Calculated properties

Calculations on Fe-site Ru (next to 8 Al) in orthorhombic ordered FeGa0.25Al0.75 (#47) (1/16 substitution) with DFT (r2SCAN) (remark: doubtful: it includes the strain energy of another functional's geometry) yield a substitution energy of -1.0 eV.
With MACE-MPA-0 (machine-learned potential), we obtain for Co-site Cr in tetragonal cobalt distannide (CoSn2) (#140) (1/8 substitution) a substitution energy of 0.8 eV.
With TM, we obtain for Ru-site Mn in cubic Ta2CrRu (#225) (1/8 substitution) (remark: doubtful: it includes the strain energy of another functional's geometry) a substitution energy of 0.3 eV.
With PET-MAD-S 1.6 (machine-learned potential), we obtain for Cu-site Ag in monoclinic Cu2HgSiS2Te2 (#5) (1/8 substitution) a substitution energy of 0.2 eV.
With rev-vdW-DF2, we obtain for Pb-site Li (site 1 of 2) in monoclinic MgPb4Se5 (#12) (1/12 substitution) (remark: doubtful: it includes the strain energy of another functional's geometry) a substitution energy of -0.5 eV.
Calculations on Ga substituting for Sn in HgSnBi2 (Fm-3m) (1 in 8) with optPBE-vdW (remark: doubtful: it includes the strain energy of another functional's geometry) yield a substitution energy of 0.1 eV.
Calculations on Hf-site Sc (14-fold site) in trigonal Hf2NiCu3Al2 (#156) (1/8 substitution) with DFT (r2SCAN) yield a substitution energy of -0.1 eV.
Calculations on Cl-site S in monoclinic CaYO2Cl (#12) (1/6 substitution) with SevenNet-l3i5+D3(BJ) (machine-learned potential) yield a substitution energy of 2.4 eV.
With r2SCAN+D3(BJ), we obtain for Sb substituting for Bi in Mg2ScBiO6 (R3) (1 in 4) a substitution energy of -2.6 eV.
Calculations on B-site Al in tetragonal TaMo2B2 (#127) (1/12 substitution) with DFT (PBEsol) yield a substitution energy of 2.0 eV.
Calculations on In-site Sn (site 3 of 3) in tetragonal ordered In0.75Ga0.25As (#115) (1/12 substitution) with SG4 (remark: doubtful) yield a substitution energy of 0.6 eV.
With rVV10, we obtain for S-site P (site 5 of 7) in monoclinic ordered W0.6Mo0.4S1.4Se0.6 (#8) (1/14 substitution) a substitution energy of 1.7 eV.
Calculations on vanadium-site Nb in trigonal Hf2TiV2S10 (#164) (1/6 substitution) with rVV10 yield a substitution energy of -0.8 eV.
Calculations on Mg-site In (next to 2 Ag, 6 Au and 6 Mg) in monoclinic Mg3Au2Ag2 (#12) (1/12 substitution) with MS-PBEl yield a substitution energy of 0.6 eV.
Calculations on Zn-site Al in rhombohedral Cu4Zn3 (#148) (1/12 substitution) with PET-OMat-S (machine-learned potential) yield a substitution energy of -0.4 eV.
With hybrid DFT (HSE06), we obtain for Ge-site Ga in monoclinic ZnInGeN3 (#4) (1/6 substitution) (remark: doubtful: it includes the strain energy of another functional's geometry) a substitution energy of 1.9 eV.